Computed values

asymmetric 44.4° grain boundary (1 -11 5)/(-1 -1 1) (Σ21) in bcc Mo by r²SCAN → circumradius of the largest empty Delaunay sphere through the nuclei 2.17 Å
a-In–Ga–Zn–O with cation ratio In:Ga:Zn = 1:2:1, O atom (bonded to 2 Ga and 2 Zn; 3.03 Å from the defect) at an O vacancy (charge 0; the missing O was bonded to 3 Ga; nearest metals Ga at 1.6 Å, Ga at 1.6 Å, Ga at 2.4 Å, Ga at 3.2 Å and Zn at 3.4 Å) by LAK on r2SCAN geometries (remark: such values missed their lab check; a learned potential made the glass) → ¹⁷O quadrupolar coupling constant C_Q 2.72 MHz
bare W(110) slab, reaction C7H5O* + H2O → benzaldehyde + OH* at a full inhibitor layer of benzaldehyde (bound by benzaldehyde → C7H5O* + ½ H2; 2.0 per nm²), 1.48 nm² cell by r2SCAN+rVV10 (remark: this method missed its lab check on layers' densities and losses) → energy of the transition state with respect to the separated reactants -0.05 eV, ΔE_rxn (separated reactants → adsorbed products) -1.51 eV, reaction energy from the separated reactants to the separated products 3.34 eV, overall energy change from isolated reactants to isolated products (with annealing of the surface) 3.01 eV, desorption energy of the gaseous by-product 4.85 eV
CoSi₂(111) terminating in a Si-Co-Si sandwich layer, without adsorbates, reaction MoO2Cl2 → MoO2Cl* + Cl*, 1.10 nm² cell by r2SCAN+rVV10 (remark: this method missed its lab check on barriers; a higher saddle may lie on the way; other bonds change too; the adsorbed molecule has a nearly broken bond) → activation energy from the adsorbed state 0.15 eV
Ta(CH₃)(NH)Cl₂ on N-terminated ε-TaN(101̄1) by r2SCAN+rVV10//rev-vdW-DF2 (remark: the same calculation in rev-vdW-DF2 missed its lab check; some starts fell apart, so it may be short-lived) → reaction energy of formation from solid tantalum and the gases CH₄, HCl, NH₃ and H₂ -5.87 eV
O vacancy decorated with 2 H atoms near the amorphous HfO₂/amorphous InGaZn₄O₇ interface, 1.0 Å into the amorphous HfO2 from interface 1 by TASK (remark: one site in one model; shallow levels aren't counted; the passivant doesn't stay bonded at the defect; the defect moves or rebonds away from this site; its depth differs with its charge) → stable charge q between the valence and conduction band edges of a-InGaZn₄O₇ 4 e
CsCl-type RuSi [Pm-3m] by r2SCAN + SOC + Boltzmann transport (remark: the same calculation in r2SCAN missed its lab check) → phonon-limited electron mean free path at 295 K, calculated as ρλ divided by the phonon-limited resistivity 39.9 nm, electronic mean free path at 295 K, weighted by contribution to the current 45.0 nm
5-coordinate surface site on α-AlF₃(011̄2), reaction Al* + 3 F* + 2 Hacac(g) → Al vacancy + AlF(acac)2(g) + 2 HF(g) at a top Al atom (originally bonded to 5 F), 1.92 nm² cell by ωB97M-V//r2SCAN+rVV10 (remark: r2SCAN+rVV10 missed its lab check on which materials etch) → energy of the overall reaction per atom removed 4.28 eV
isolated neutral F–Sc atom pair, lowest electronic state found, spin-unrestricted by scalar-relativistic PBE0 (remark: unlike r2SCAN's) → net number of unpaired spins at a separation of 1 Å 0.00
Si₀.₅Ge₀.₅(100) 2×1 with a single Cl bonded to each dimer atom, etch step (*Si)SiCl3 → *SiCl + SiCl2(g) (SiCl2 leaving; once the site has reacted with 2 Cl2), 1.22 nm² cell by rev-vdW-DF2//r2SCAN+rVV10 (remark: r2SCAN+rVV10 missed its lab check on barriers; a better way to the gas may need less; includes the strain of a crowded layer; one random arrangement of the alloy) → overall activation energy with desorption included, taken as the largest climb from any state to a later one 0.73 eV
the gas-phase dissociative ionization e⁻ + NiCl2(C2H4) → NiCl(C2H4) + Cl⁺ + 2 e⁻ by PBE0-D3(BJ)//ωB97X-D3(BJ) (remark: not checked against measurements) → thermochemical threshold at 0 K 15.62 eV
Cl interstitial in 5:1:3 (In:Ga:Zn) amorphous In-Ga-Zn oxide, Fermi level at the conduction band minimum, against ½Cl2 by DD-PBE0 (remark: a learned potential made the glass; not checked against measurements) → standard deviation of the site-dependent formation energy for the charge state q = -1 0.41 eV